transition-state theory on HSE06-D3(BJ)//r²SCAN+rVV10 run on methylated amorphous SiO2 (a model of SiOCH), with 2.8 Si-CH3 and 1.4 OH per nm², reaction O-H* + Ru(EtCp)(dmpd) → O-Ru(dmpd)* + EtCpH (Ru(EtCp)(dmpd) = (2,4-dimethylpentadienyl)(ethylcyclopentadienyl)ruthenium), 1.45 nm² cell, gas at 10 Pa (remark: r2SCAN+rVV10 missed its lab check on sticking probabilities; one patch of a glass that a learned potential made; the slab may have a lower form; with estimated vibrations) finished: log10 of the rate constant of the reaction from the adsorbed state in s⁻¹ (250 °C) = -5.9